1. ThCr2Si2-type SrRh2As2, neutral As-site vacancy (VAs), As-rich conditions: r²SCAN formation energy 1.84 eV
2. RbDyO2 in R-3m, Dy on Rb's site: r2SCAN with HSE06 band edges (remark: further charges may be stable) non-4f unpaired-electron count for net charge +2 0.00, non-4f unpaired-electron count for net charge +1 1, non-4f unpaired-electron count for net charge -1 3